{"formula": "RhCo", "sg": "P-3m1", "xc": "PBEsol+DMFT", "theoretical band gap [eV]": 0.00}
{"formula": "Pt3Pd(0001) slab", "sg": "P6_3/mmc", "case": "9.3-Å-thick slab", "xc": "HISS", "remark": "doubtful: it includes the strain energy of another functional's geometry", "surface energy [J/m²]": 1.33}
{"formula": "MnZnTi2O6", "sg": "R3", "case": "Al-for-Zn substitution, 1 in every 4 substituted", "xc": "r²SCAN+rVV10", "substitution energy [eV]": -2.11}
{"formula": "Fe4CoPtNi2", "sg": "Pmm2", "case": "Cr-for-Fe substitution (next to 4 Co, 4 Fe, 2 Ni and 2 Pt), 1 in every 16 substituted", "xc": "MACE-MPA-0 (machine-learned potential)", "substitution energy [eV]": 0.31}
{"formula": "Ta5Cu", "sg": "C2/m", "case": "(110) surface, 12.8 Å film", "xc": "optB88-vdW", "work function [eV]": 4.11}
{"formula": "ordered In0.5Ga1.5NAs", "sg": "R3m", "xc": "HSE06", "theoretical gap between filled and empty levels [eV]": 0.000}
{"formula": "Ba3Au", "sg": "R-3m", "xc": "LDA", "formation energy [eV per atom]": -0.22}
{"formula": "TiMnCu4Ga2", "sg": "P4/mmm", "case": "W-for-Ti substitution, 1 in every 4 substituted", "xc": "PBEsol+DMFT", "largest lasting moment of a d shell in the paramagnet [μB]": 3.448, "largest instantaneous moment of a d shell [μB]": 3.594}
{"formula": "Ti3Ru2Cu(101) slab", "sg": "P4/mmm", "case": "8.7-Å-thick slab", "xc": "HSEsol", "density of states within about 0.2 eV of the Fermi level [states/eV per atom]": 0.570}
{"formula": "Ba4Sn2Bi5", "sg": "P2/m", "xc": "PBEsol", "bulk modulus [GPa]": 36}
{"formula": "LaYSeS", "sg": "R3m", "case": "(11-20) surface, 4.0 Å film", "xc": "HSE06", "remark": "doubtful: it includes the strain energy of another functional's geometry", "surface energy [J/m²]": 0.97}
{"formula": "ZrTiSi", "case": "slab cut parallel to the (001) plane, approximately 7 Å thick, indexed in the unit cell of the ordered structure", "xc": "MS-PBEl", "density of states within about 0.2 eV of the Fermi level [states/eV per atom]": 1.049}
{"formula": "Rh2Si", "sg": "Pnma", "case": "Al-for-Si substitution, 1 in every 8 substituted", "xc": "PET-OMat-S (machine-learned potential)", "substitution energy [eV]": 0.20}
{"formula": "TbIr2B2", "sg": "Fddd", "case": "(100) surface, 8.7 Å film", "xc": "PBEsol", "density of states within about 0.2 eV of the Fermi level [states/eV per atom]": 1.665, "spin polarisation near the Fermi level [%]": -86.50, "largest spin moment on one atom [μB]": 5.834}
{"formula": "W4SiSe7", "sg": "Cm", "case": "distant pair", "xc": "LDA", "largest spin moment on one atom [μB]": 0.000}
{"formula": "ScSi2NbO8", "sg": "I-4", "case": "neutral F interstitial, 48-atom cell", "xc": "BEEF-vdW", "net spin moment of the cell [μB]": 1, "largest spin moment on one atom [μB]": 0.444}
{"formula": "ordered BTe0.75Se0.25S", "sg": "P1", "xc": "HSE06+D3", "density [g/cm³]": 3.224, "mean distance to the nearest neighbour [Å]": 1.903, "lattice constant a [Å]": 6.234, "lattice constant b [Å]": 7.146, "lattice constant c [Å]": 8.719, "mean distance from Se to its nearest neighbour [Å]": 1.922}
{"formula": "Y4Rh2Au(10-11) slab", "sg": "R-3m", "case": "8.2-Å-thick slab", "xc": "PBEsol", "work function [eV]": 2.76}
{"formula": "LaYInGa", "sg": "F-43m", "xc": "rMS-RPBEl", "density of states within about 0.2 eV of the Fermi level [states/eV per atom]": 0.517, "mean Fermi velocity [10⁵ m/s]": 4.539}
{"formula": "Ba2Au4ZnGe3", "sg": "P-4m2", "xc": "r2SCAN", "density of states within about 0.4 eV of the Fermi level [states/eV per atom]": 0.419}
{"formula": "A15 V3Pd", "case": "Ca-for-vanadium substitution, 1 in every 24 substituted", "xc": "PBEsol", "density of states within about 0.4 eV of the Fermi level [states/eV per atom]": 1.241}
{"formula": "GaAl4PAs4", "sg": "Imm2", "case": "(100) surface, 4.0 Å film", "xc": "HSE06", "theoretical smallest direct gap [eV]": 2.726}
{"formula": "Y4Ru3Ni", "sg": "I4/mmm", "xc": "PBEsol", "formation energy [eV per atom]": -0.29}
{"formula": "KAu3Sn3(001) slab", "sg": "Pmmn", "case": "9.3-Å-thick slab", "xc": "PBEsol", "surface energy [J/m²]": 0.61}